Langmuir–Hinshelwood step NiCl₂(a) + Al(a) → AlCl(a) + NiCl(a) on the Al/Ni-terminated (110) face of NiAl; harmonic transition-state theory on optB88-vdW//rev-vdW-DF2 (remark: the same calculation in rev-vdW-DF2 missed its lab check on barriers; a lower minimum lies just before the saddle); log10 of the forward rate coefficient in s⁻¹ per surface site at 200 °C, for unit coverages of the reactants: 11.4; log10 of the forward rate coefficient in s⁻¹ per surface site at 300 °C, for unit coverages of the reactants: 11.6; log10 of the forward rate coefficient in s⁻¹ per surface site at 400 °C, for unit coverages of the reactants: 11.7
*MoF₅ + *SiCl₃ → *MoF₄ + *SiCl₃F on Si-terminated Mo₃Si(110); harmonic transition-state theory on RPBE//rev-vdW-DF2 (remark: further bonds break past the saddle); log10 of the forward rate coefficient in s⁻¹ per surface site at 200 °C, for unit coverages of the reactants: 3.7; log10 of the forward rate coefficient in s⁻¹ per surface site at 300 °C, for unit coverages of the reactants: 5.3; log10 of the forward rate coefficient in s⁻¹ per surface site at 400 °C, for unit coverages of the reactants: 6.5
the reaction CoCp(CO)* → Co(Cp)* + CO* on Al/Co-terminated CoAl(110); harmonic transition-state theory on rev-vdW-DF2 (remark: this method missed its lab check on barriers); log10(k1/s⁻¹), forward step, T = 200 °C: 11.0; log10(k1/s⁻¹), forward step, T = 300 °C: 11.5; log10(k1/s⁻¹), forward step, T = 400 °C: 11.8; log10(k_rev/s⁻¹) at 300 °C, per site at unit coverages: 7.4
the reaction Ru(CH2CHCHCH2)(PhEt)* + O* → Ru(CH2CHCHCH)(PhEt)* + OH* on Ru(10-15), PhEt: ethylbenzene; harmonic transition-state theory on rev-vdW-DF2 (remark: this method missed its lab check on barriers; a lower path, on which other bonds change too, may exist; a much lower path may exist; further bonds break past the saddle); log10 of the forward rate coefficient in s⁻¹ per surface site at 200 °C, for unit coverages of the reactants: -8.1; log10 of the forward rate coefficient in s⁻¹ per surface site at 300 °C, for unit coverages of the reactants: -4.6; log10 of the forward rate coefficient in s⁻¹ per surface site at 400 °C, for unit coverages of the reactants: -2.1; log10(k_rev/s⁻¹) at 300 °C, per site at unit coverages: -14.6
SiCl₂CH₂CHCH₂* decomposition to CH₂CHCH₂* + SiCl₂* on an Si-terminated MnP-type RhSi(011) slab with axes labelled so that b < a < c; harmonic transition-state theory on RPBE//rev-vdW-DF2; log10(k1/s⁻¹), forward step, T = 200 °C: 12.1; log10(k1/s⁻¹), forward step, T = 300 °C: 12.5; log10(k1/s⁻¹), forward step, T = 400 °C: 12.7; log10(k_rev/s⁻¹) at 300 °C, per site at unit coverages: 7.5
scission of surface-bound O₂ to 2 surface-bound O atoms on the Ni/Si termination of NiSi(111); harmonic transition-state theory on RPBE//rev-vdW-DF2 (remark: it probably has a faster way to split); log10(k1/s⁻¹), forward step, T = 200 °C: 12.8; log10(k1/s⁻¹), forward step, T = 300 °C: 12.8; log10(k1/s⁻¹), forward step, T = 400 °C: 12.8; log10(k_rev/s⁻¹) at 300 °C, per site at unit coverages: -21.8; log10 of the reaction probability per incident gas molecule at 300 °C: 0.0
the reaction Pt(cod)* → Pt* + cod* on Si-terminated PtSi(011) (axes b < a < c), cod: 1,5-cyclooctadiene; harmonic transition-state theory on rev-vdW-DF2 (remark: this method missed its lab check on barriers; the saddle has no imaginary mode on a rigid slab); log10(k1/s⁻¹), forward step, T = 200 °C: -5.0; log10(k1/s⁻¹), forward step, T = 300 °C: -1.9; log10(k1/s⁻¹), forward step, T = 400 °C: 0.2; log10(k_rev/s⁻¹) at 300 °C, per site at unit coverages: 2.6
elementary step CH₃N(C)CH* + * → CH₃NC* + CH* on Ni(111); harmonic transition-state theory on r²SCAN+rVV10//rev-vdW-DF2 (remark: the same calculation in rev-vdW-DF2 missed its lab check on barriers); log10(k1/s⁻¹), forward step, T = 200 °C: 8.8; log10(k1/s⁻¹), forward step, T = 300 °C: 9.6; log10(k1/s⁻¹), forward step, T = 400 °C: 10.1; log10(k_rev/s⁻¹) at 300 °C, per site at unit coverages: 1.4
reaction SiCH3* → CH3* + Si* on Si-terminated CoSi2(111) precovered with 16.1 Si per nm², 1.12 nm² cell; harmonic transition-state theory on RPBE//rev-vdW-DF2; log10(k1/s⁻¹), forward step, T = 200 °C: -7.9; log10(k1/s⁻¹), forward step, T = 300 °C: -4.2; log10(k1/s⁻¹), forward step, T = 400 °C: -1.6; log10(k_rev/s⁻¹) at 300 °C, per site at unit coverages: -5.7
surface reaction Al(C₂H₅)F* → Al(C₂H₅)* + F* on the Al-terminated γ-TiAl(110) surface; harmonic transition-state theory on RPBE//rev-vdW-DF2; log10(k1/s⁻¹), forward step, T = 200 °C: 9.8; log10(k1/s⁻¹), forward step, T = 300 °C: 10.4; log10(k1/s⁻¹), forward step, T = 400 °C: 10.8; log10(k_rev/s⁻¹) at 300 °C, per site at unit coverages: 12.6
WO₂I₂(a) → WO₂I(a) + I(a) on the Si-terminated (112) face of the tetragonal polymorph of WSi₂; harmonic transition-state theory on rev-vdW-DF2 (remark: this method missed its lab check on barriers; the surface itself rearranges; the saddle is mainly another motion than the bond's breaking); log10(k1/s⁻¹), forward step, T = 200 °C: 11.1; log10(k1/s⁻¹), forward step, T = 300 °C: 11.3; log10(k1/s⁻¹), forward step, T = 400 °C: 11.5
reaction Ti(cyclo[CCHCHCHCH])(CH3)2(Cp)* → Ti(CH3)2(Cp)* + cyclo[CCHCHCHCH]* on N/Ti-terminated TiN(100); harmonic transition-state theory on rev-vdW-DF2 (remark: this method missed its lab check on barriers; only an estimate, as no saddle converged); log10(k1/s⁻¹), forward step, T = 200 °C: 7.1; log10(k1/s⁻¹), forward step, T = 300 °C: 8.3; log10(k1/s⁻¹), forward step, T = 400 °C: 9.1